According to DFT (PBEsol), wurtzite AlN alloyed with Sr and Ge at 12.5% and 12.5% of the cation sites, respectively (zero stress, one Al36Sr6Ge6N48 special quasirandom structure (SQS)) (remark: not checked against measurements) has an a-axis lattice constant of 3.218 angstrom and a c-axis lattice parameter of 5.156 angstrom.

At the DFT (r2SCAN) level, an O atom (bonded to 2 In, 1 Ga and 1 Zn; 3.26 Å from the defect) at an O vacancy holding one H (charge -1; as H on metal; the missing O was bonded to 1 In, 1 Ga and 1 Zn; nearest metals In at 1.6 Å, Ga at 1.7 Å, Zn at 2.5 Å, Zn at 2.7 Å and Ga at 3.7 Å) in InGaZnO4 (amorphous) (remark: not checked against measurements; a learned potential made the glass; metals trap two of the electrons, and in HSE06 such forms are almost never as stable as charge +1; without the cell's charged background, about 0.2 eV higher per unit of positive charge; with the core hole its sign may differ) shows an initial-state ΔBE(O 1s) vs. the O mean in the defect-free film of 0.12 eV and an O 1s binding energy shift without final-state effects, relative to the same atom in the absence of the defect of -0.13 eV.

At the detailed balance with unit sticking on r2SCAN+rVV10//rev-vdW-DF2 level, CH3CCH on the (111) surface of molybdenum (remark: the same calculation in rev-vdW-DF2 missed its lab check on binding energies) shows a log10 k_des(200 °C) in s⁻¹ of -19.7, a log10 k_des(300 °C) in s⁻¹ of -13.2 and a log10 k_des(400 °C) in s⁻¹ of -8.6.

According to HSE06 on r2SCAN geometries, a Zn atom (neighbours O at 1.95, 2.04, 2.06 and 2.08 Å; nearest metal Zn at 2.92 Å; 4.07 Å from the defect) at an O vacancy holding one H (charge 0; as H on metal; the missing O was bonded to 4 Zn; nearest metals Zn at 1.7 Å, Zn at 2.0 Å, Zn at 2.3 Å, Zn at 2.7 Å and Zn at 3.2 Å) in amorphous gallium-zinc oxide (1:2 Ga:Zn) (remark: a learned potential made the glass; it may ionize in a larger cell; this form is never the stable one in HSE06) has a site-projected s spin magnetisation (PAW sphere) of 0.003 electrons, a p-orbital spin population in the atom's PAW sphere of 0.004 electrons and an atomic d spin population ρ_d within the PAW radius of 0.009 electrons.

According to r2SCAN+rVV10, an unsupported 6-cation-layer ZrO2 (-111) slab cleaved from the monoclinic P21/c phase (2 substitutional Al (Zr site, second cation layer) and 1 V_O per 44 Å² supercell, clean slab) (remark: not checked against measurements) has an Al solution energy referenced to α-Al2O3 and m-ZrO2 of 1.104 eV per Al and a doping-induced shift of the dopant-side vacuum level relative to the far-side vacuum level of -0.20 eV.

At the optB88-vdW//PBE0-D3(BJ) level, the gas-phase reaction IrCp(CO)2 → IrCp(CO) + CO (remark: not checked against measurements; a ground state's spin is unsure) shows a 298 K enthalpy of reaction of 293.5 kJ mol⁻¹.

According to DFT (r2SCAN), Ga,F-codoped polar orthorhombic ZrO2 (Pca2₁) with Ga on 6.25% of cation sites and F on 3.12% of anion sites (σ = 0, Zr30Ga2O62F2 SQS (one configuration), homogeneous P reversal through Pbcm, O anions traversing the metal planes) (remark: the same calculation in r2SCAN+rVV10 missed its lab check; real films switch at far lower fields) has an intrinsic E_c from the steepest slope of the path (forward) of 12.1 MV/cm and a homogeneous-switching coercive field from the path's steepest slope, backward of 12.1 MV/cm.

According to ωB97M-V//r2SCAN+rVV10, the reaction N-H* + HfCl4 → N-HfCl3* + HCl at a full inhibitor layer of CF3COOH (bound by CF3COOH + NH2* → C2O2F3* + NH3; 3.4 per nm²) on amorphous Si3N4 with 4.3 NH2 and 4.3 NH per nm² (1.16 nm² cell) (remark: not checked against measurements; its edge-sharing tetrahedra may be unusually reactive; one patch of a glass that a learned potential made; the slab has a lower form) has a ΔE_rxn (separated reactants → adsorbed products) of 0.05 eV and an overall reaction energy, separated reactants to separated products of 0.00 eV.